r2SCAN on HSE06 geometries predicts that Ge on Ga's site next to interstitial F in wurtzite GaN [P63mc] (charge +1, spin 1/2, about C1 symmetry, nucleus: Ga with 4 N at 1.89 to 1.95 Å, 1.89 Å from the atom with the most spin) (remark: this charge is never the stable one; the isotropic part lacks core polarization; in a test radical the isotropic part was over 25% off the all-electron value) has an isotropic ⁶⁹Ga hyperfine coupling a of -108 MHz and an axial ⁶⁹Ga hyperfine coupling b (A∥ = a + 2b) of 1.56 MHz. HSE06 predicts that Li on Ga's site next to Ti on Ga's site in β-Ga2O3 [C2/m] (charge 0, spin 1/2, on the Ga site with 4 O at a mean 1.84 Å and the Ga site with 6 O at a mean 2.00 Å, about C1 symmetry, nucleus: Ga with 4 O at 1.82 to 1.89 Å, 1.89 Å from the atom with the most spin) (remark: the isotropic part lacks core polarization) has an isotropic ⁶⁹Ga hyperfine coupling a of -81.8 MHz and an axial ⁶⁹Ga hyperfine coupling b (A∥ = a + 2b) of 1.34 MHz.